Relaxed structures from a DFT study of the recoil ejection of O from the surface of bare monoclinic WO3(001)

They can include metastable forms, forms that only their symmetry keeps from distorting, and reference structures, such as a clean host or a free molecule. Many lattices were held, and may come from another functional. Learned potentials proposed many of the starting structures, and made any amorphous part.

A slab (96 O and 32 W atoms), relaxed in r2SCAN with the first 64 atoms held:
128
Lattice="10.4162 0 0 -0.0416 10.4161 0 0 0 29.8" pbc="T T F"
O 4.424 1.112 2
O 9.318 1.441 2.007
O 9.612 6.32 2
O 4.089 6.649 2.007
W 4.149 1.048 3.661
W 9.276 1.123 3.662
O 8.126 4.812 3.746
O 2.88 4.854 3.699
W 4.048 6.331 3.662
W 9.336 6.256 3.661
O 2.897 10.02 3.746
O 8.067 10.062 3.699
O 2.665 2.281 3.782
O 5.561 5.127 3.781
O 7.852 7.489 3.782
O 0.332 10.335 3.781
O 7.856 2.3 4.171
O 0.109 2.528 4.24
O 5.28 2.561 4.194
O 0.368 5.108 4.168
O 2.628 7.508 4.171
O 5.297 7.737 4.24
O 0.051 7.769 4.194
O 5.555 10.316 4.168
W 1.564 3.659 4.407
W 6.672 3.763 4.408
W 6.751 8.867 4.407
W 1.444 8.971 4.408
O 9.296 0.739 5.964
O 3.805 1.02 5.976
O 4.067 5.947 5.964
O 8.992 6.228 5.976
O 1.916 3.687 6.095
O 6.723 4.072 6.104
O 7.103 8.895 6.095
O 1.494 9.28 6.104
W 4.214 0.994 7.665
W 9.344 1.102 7.664
O 0.459 2.131 7.727
O 5.624 2.179 7.667
O 8.207 2.538 7.728
O 0.05 4.708 7.725
W 9.402 6.202 7.665
W 4.115 6.31 7.664
O 5.646 7.339 7.727
O 0.395 7.387 7.667
O 2.978 7.746 7.728
O 5.237 9.916 7.725
O 3.039 2.491 8.233
O 5.211 4.751 8.222
O 2.626 5.152 8.223
O 8.226 7.699 8.233
O -0.018 9.959 8.222
O 7.813 10.36 8.223
W 1.601 3.622 8.293
W 6.707 3.693 8.293
O 7.883 5.107 8.284
W 6.788 8.83 8.293
W 1.478 8.902 8.293
O 2.654 10.315 8.284
O 4.554 1.029 9.857
O 9.432 1.367 9.868
O 9.741 6.237 9.857
O 4.203 6.575 9.868
O 6.715 3.261 9.983
O 1.208 3.572 9.993
O 1.487 8.469 9.983
O 6.396 8.78 9.993
W 9.446 0.899 11.549
O 3.085 4.718 11.526
W 4.217 6.107 11.549
O 8.272 9.926 11.526
W 4.147 0.946 11.55
O 8.34 4.663 11.566
O 5.782 5.137 11.643
W 9.335 6.154 11.55
O 3.111 9.871 11.566
O 0.553 10.345 11.643
O 2.767 2.156 11.652
O 7.954 7.364 11.652
O 7.995 2.124 12.114
O 0.547 5.167 12.09
O 2.766 7.332 12.114
O 5.734 10.375 12.09
O 0.139 2.46 12.232
O 5.294 2.51 12.185
W 6.788 3.505 12.2
W 1.523 3.602 12.2
O 0.065 7.718 12.185
O 5.326 7.668 12.232
W 1.559 8.713 12.2
W 6.711 8.81 12.2
O 9.426 0.53 13.736
O 3.868 0.842 13.744
O 4.197 5.737 13.736
O 9.055 6.05 13.744
O 1.951 3.639 13.891
O 6.901 3.904 13.896
O 7.138 8.847 13.891
O 1.672 9.112 13.896
W 9.536 0.845 15.436
W 4.256 0.911 15.431
W 4.307 6.053 15.436
W 9.443 6.119 15.431
O 0.447 2.049 15.613
O 5.611 2.088 15.555
O 0.382 7.296 15.554
O 5.635 7.257 15.613
O 8.271 2.3 15.684
O 0.109 4.654 15.711
O 3.043 7.508 15.684
O 5.296 9.862 15.711
O 3.065 2.303 16.069
O 5.315 4.643 16.054
O 8.252 7.511 16.069
O 0.086 9.851 16.054
W 6.944 3.512 16.193
W 1.695 3.56 16.216
O 8.027 4.997 16.246
O 2.776 5.05 16.196
W 1.715 8.72 16.193
W 6.882 8.768 16.216
O 2.798 10.205 16.246
O 7.964 10.258 16.196
O 6.82 3.143 17.839
O 1.591 8.35 17.839
O 1.351 3.443 17.868
O 6.539 8.651 17.868
